{"formula": "OsCs₂O₅", "sg": "Fmm2, orthorhombic", "case": "189Os Mössbauer spectrum", "xc": "r2SCAN+rVV10", "quadrupole coupling (Os) [mm/s]": -29.82, "field gradient Vzz (Os) [×10²¹ V/m²]": -41.9, "field gradient's asymmetry (Os)": 0.60}
{"formula": "Cs3OsCl7", "sg": "P4/mbm", "case": "189Os Mössbauer spectrum", "xc": "r2SCAN+rVV10", "quadrupole coupling (Os) [mm/s]": 29.23, "field gradient Vzz (Os) [×10²¹ V/m²]": 41.0, "field gradient's asymmetry (Os)": 0.04}
{"formula": "OsTlF₆", "sg": "R3̄m, rhombohedral", "case": "189Os Mössbauer spectrum", "xc": "DFT-r2SCAN", "quadrupole coupling (Os) [mm/s]": -1.62, "field gradient Vzz (Os) [×10²¹ V/m²]": -2.28, "field gradient's asymmetry (Os)": 0.01}
{"formula": "Os₂DySi₂", "sg": "I4/mmm, tetragonal", "case": "189Os Mössbauer spectrum", "xc": "DFT-r2SCAN", "quadrupole coupling (Os) [mm/s]": 12.75, "field gradient Vzz (Os) [×10²¹ V/m²]": 17.9, "field gradient's asymmetry (Os)": 0.00}
{"formula": "Ba2UOsO8", "sg": "P-1", "case": "189Os Mössbauer spectrum", "xc": "DFT-r2SCAN", "quadrupole coupling (Os) [mm/s]": 6.88, "field gradient Vzz (Os) [×10²¹ V/m²]": 9.66, "field gradient's asymmetry (Os)": 0.73}
{"formula": "Ba2CaOsN4", "sg": "Pmmn", "case": "189Os Mössbauer spectrum", "xc": "DFT-r2SCAN", "quadrupole coupling (Os) [mm/s]": -18.19, "field gradient Vzz (Os) [×10²¹ V/m²]": -25.5, "field gradient's asymmetry (Os)": 0.17}
{"formula": "CsRb3Os2O8", "sg": "P-3m1", "case": "189Os Mössbauer spectrum", "xc": "DFT-r2SCAN", "quadrupole coupling (Os) [mm/s]": -1.32, "field gradient Vzz (Os) [×10²¹ V/m²]": -1.85, "field gradient's asymmetry (Os)": 0.03}
{"formula": "OsCe₃", "sg": "Pnma, orthorhombic", "case": "189Os Mössbauer spectrum", "xc": "DFT-r2SCAN", "quadrupole coupling (Os) [mm/s]": 23.35, "field gradient Vzz (Os) [×10²¹ V/m²]": 32.8, "field gradient's asymmetry (Os)": 0.10}
{"formula": "Cd₂CaSb₂", "sg": "P3̄m1, trigonal", "case": "121Sb Mössbauer spectrum", "xc": "r2SCAN+rVV10", "quadrupole coupling (Sb) [mm/s]": -0.54, "field gradient Vzz (Sb) [×10²¹ V/m²]": 1.23, "field gradient's asymmetry (Sb)": 0.00}
{"formula": "OsHgCl₆", "sg": "C2/c, monoclinic", "case": "189Os Mössbauer spectrum", "xc": "r2SCAN+rVV10", "quadrupole coupling (Os) [mm/s]": 12.24, "field gradient Vzz (Os) [×10²¹ V/m²]": 17.2, "field gradient's asymmetry (Os)": 0.33}
{"formula": "OsMnEuP₂", "sg": "I4̄m2, tetragonal", "case": "189Os Mössbauer spectrum", "xc": "DFT-r2SCAN", "quadrupole coupling (Os) [mm/s]": 6.61, "field gradient Vzz (Os) [×10²¹ V/m²]": 9.27, "field gradient's asymmetry (Os)": 0.33}
{"formula": "OsBiCaO₆", "sg": "P3̄1c, trigonal", "case": "189Os Mössbauer spectrum", "xc": "DFT-r2SCAN", "quadrupole coupling (Os) [mm/s]": 10.08, "field gradient Vzz (Os) [×10²¹ V/m²]": 14.1, "field gradient's asymmetry (Os)": 0.00}